Formula & Space group & System & Method & Remark & Defect formation energy [eV] \\
\hline
cesium octahydridotriborate & Cmcm & neutral missing H atom (site 2 of 3), 72-atom simulation cell, with respect to the elemental phases & HSE06 & - & 1.4 \\
Fe$_{6}$AlGe & P-6m2 & neutral Ge on the Fe site (site 2 of 2), 24-atom simulation cell, with respect to the elemental phases & r2SCAN & - & 0.9 \\
Ca3Au2Ga7 & C2/m & neutral H interstitial, 36-atom cell, from the pure elements & r2SCAN+rVV10 & doubtful: it includes the strain energy of another functional's geometry & 0.3 \\
Bi5SbSe2Te7 & P1 & neutral Bi vacancy (site 2 of 5), 30-atom cell, from the pure elements & HSE06+D3(BJ) & doubtful: it includes the strain energy of another functional's geometry & 2.9 \\
RuPtZnAl & F-43m & neutral Al vacancy, 32-atom cell, from the pure elements & PBEsol & doubtful & 4.2 \\
NbPd$_{6}$Cu & P4/mmm & neutral missing Pd atom (next to 4 Nb and 8 Pd), 32-atom simulation cell, with respect to the elemental phases & HSE06 & doubtful: it includes the strain energy of another functional's geometry & 1.7 \\
Pd$_{3}$Au$_{4}$Cu & C2/m & neutral missing Cu atom, 32-atom simulation cell, with respect to the elemental phases & r2SCAN & - & 1.0 \\
Ga$_{3}$S$_{4}$ & I4$_{1}$/amd & neutral missing S atom, S-rich case, periodic cell with 28 atoms & r2SCAN & doubtful: it includes the strain energy of another functional's geometry & 1.6 \\